HfO2(-111) (monoclinic, hydroxylated, 2.3 terminal OH + 2.3 bridging OH + 2.3 H2O per nm²), surface O atom (bonded to 3 Hf, and to Ru of the adsorbate; 1.4 Å below the adsorbate-free surface's top heavy atom) beside intact adsorbed RuO4, adsorbed at an areal density of 0.76/nm² / r2SCAN+rVV10 (remark: a bond of the surface opens) / shortest O–Hf bond length 2.10 Å / d_max(O–Hf) 2.29 Å / r(O_surf–Ru_ads) 2.19 Å